Within rev-vdW-DF2, SiHCl$_{2}$/Mo$_{3}$Si(110) (Si-terminated, Si precoverage 8.9 nm⁻²) (supercell area of 1.35 nm²) is found to have a shortest adsorbate-surface Si-Si bond length of 2.34 Å, a longest Cl–Si bond in the adsorbed species of 2.07 Å and a Si–H bond length in the adsorbate of 1.49 Å.